{"compound": "N3 Nb1 Ta1 Zr1", "space_group": "#44", "system": "+1.2% (001) biaxial strain", "method": "DFT-r2SCAN", "calculated band gap [eV]": 0.00}